compound; symmetry; system; method; result
hexagonal WHf3O8; P-6m2, no. 187; -; r²SCAN+rVV10; lowest q = 0 optical phonon frequency ν_opt (minus sign if imaginary) 16.02 cm⁻¹
tetragonal MgAl; P4/mmm, no. 123; -; rSCAN; V/N 18.9 A^3/atom
tetragonal NaTaN2; I-42d, no. 122; -; PBEsol; "average ε_∞ 5.627; directionally averaged long-wavelength refractive index 2.372; optical birefringence (extraordinary minus ordinary) 0.187"
monoclinic Zn2Sb2O7; C2/m, no. 12; -; HSE06; Debye temperature derived from elastic moduli 338.9 K
trigonal HfSSe; P3m1, no. 156; -; r²SCAN+D3(BJ); "a-axis length 3.690 Å; lattice constant c 18.13 Å; ρ 6.743 g/cm³; avg. NN distance r_NN 2.597 Å; shortest Se nearest-neighbour distance 2.654 Å; longest Se–X distance (X = first-shell neighbor) 2.667 Å"
trigonal Ge3C; P-3m1, no. 164; -; HSE06; "stiffness matrix element C33 274.4 GPa; stiffness matrix element C44 61.54 GPa; Hill-averaged Poisson ratio 0.225; Vickers hardness H_V from an empirical formula 10.14 GPa; longitudinal sound speed in the polycrystalline material 5.819 km/s; polycrystalline transverse sound velocity 3.467 km/s"
monoclinic Y5InN6; P2/m, no. 10; (010)-plane biaxial strain: +2.4%, cell clamped out of plane; evGW0@r²SCAN; calculated lowest direct band-gap energy E_dir 1.258 eV
tetragonal Ni2CuAl; I4/mmm, no. 139; (001) in-plane biaxial strain of +0.5%; r2SCAN; "average DOS within approximately ±0.2 eV of the Fermi level 0.302 states/eV per atom; mean Fermi velocity ⟨v_F⟩ 7.158 10⁵ m/s; E_strained − E_unstrained 0.298 meV atom⁻¹; mean in-plane normal stress in the tension-positive convention 0.691 GPa"